MoRu5Si4 (space group P4/mmm) was studied in r2SCAN, where its atomic volume equals 12.8 Å3/atom.
Within r2SCAN, ordered Zr0.5Ti0.5Ta6W (space group Fm-3) (+1% uniaxial strain along [110]) is found to have an atomic volume of 18.3 Å3/atom.
Within r2SCAN, UPtIn (space group P-62m) (+4.5% biaxial strain in the (10-10) plane, other dimensions held) is found to have a calculated bandgap of 0.00 eV.
Within LDA, NiAl2 (space group C2/m) (+0.75% biaxial strain in the (100) plane) is found to have a DOS near E_F (about ±0.2 eV) of 0.400 states/eV per atom, an E_strained − E_unstrained of 1.042 meV atom⁻¹ and an average in-plane normal stress (+ tensile, − compressive) of 1.736 GPa.
Within SCAN, Ta3Ir2PdGaAlIn (space group Pm) (+1.5% uniaxial strain along [001]) is found to have a DOS near E_F (about ±0.2 eV) of 0.442 states/eV per atom.
Within r2SCAN, K2NiF4-type La2NiO4 is found to have a total magnetic moment per atom of 0.00 μB per atom.
Within PBEsol, MnNbRh2 (space group P4/mmm) is found to have a min. optical phonon freq. at Γ (imag. as negative) of 51.96 cm-1.
Within r2SCAN, ScAg2O4 (space group I41/a) is found to have a D_calc of 6.662 g cm⁻³, an average nearest-neighbor distance of 2.086 Å, an a of 5.744 Å, a lattice constant c of 9.811 Å and an average nearest-neighbor distance at the 4-coordinate Ag site of 2.075 Å.
Within r2SCAN+rVV10, Sn3CdS4 (space group P-43m) is found to have an onset of the high-absorption region (α ≥ 10/μm) of 1.633 eV, a reflectivity at 589 nm of 29.60 %, a n at 589 nm of 3.021, an extinction coefficient at 589 nm of 0.998, a n at 193 nm of 1.331 and an extinction coefficient at 193 nm of 2.252.
TaW5Cr (space group Fmm2) was studied in HSE06, where its DOS near E_F (about ±0.2 eV) equals 0.350 states/eV per atom.
CoNi4Al5 (space group P3m1) (at 4 GPa) was studied in PBEsol, where its atomic volume equals 12.1 Å3/atom.
Within PBEsol, LaTlSeTe (space group R3m) is found to have an atomic volume of 33.4 Å3/atom.